First-principles data

LDA predicts that a sheet of Sb2Se2Te (+0.8% in-plane biaxial strain) (remark: doubtful) has an electron affinity χ of 5.1 eV. GGA-PBE predicts that a sheet of MoS2 (uniaxial Δa/a0 = -1%, with a the shortest lattice vector) has an electron affinity χ of 4.2 eV. LDA gives a sheet of InSbSeTe2 (-1% in-plane biaxial strain) (remark: doubtful) an electron affinity χ of 5.1 eV. GGA-PBE predicts that a sheet of HfSeTe (remark: doubtful) has an electron affinity χ of 4.9 eV. PBE+D3 gives a sheet of ordered Al0.625Ga0.375Te0.5Se0.5 (+1.6% in-plane biaxial strain) (remark: doubtful) an electron affinity χ of 3.9 eV. MS2 predicts that a sheet of W2Mo2S5Se3 (remark: doubtful) has an electron affinity χ of 3.8 eV. BLYP+D3 predicts that a sheet of Al6TeSe3S2 (on the lattice of Ga6TeSe3S2) (remark: doubtful) has an electron affinity χ of 3.4 eV. HSE03 predicts that a sheet of ordered Mg0.5Hg0.5Br2 has an electron affinity χ of 4.5 eV. vdW-DF2 predicts that a sheet of GaSe (+1.5% in-plane biaxial strain) has an electron affinity χ of 5.1 eV. PW91 predicts that a sheet of PtPdSe2S2 (uniaxial Δa/a0 = +1%, with a the shortest lattice vector) (remark: doubtful) has an electron affinity χ of 4.6 eV. GGA-PBE gives a sheet of WTe2 an electron affinity χ of 3.6 eV. HSE06@PBE predicts that a sheet of CaH2O2 (+3% in-plane biaxial strain) has an electron affinity χ of 1.0 eV.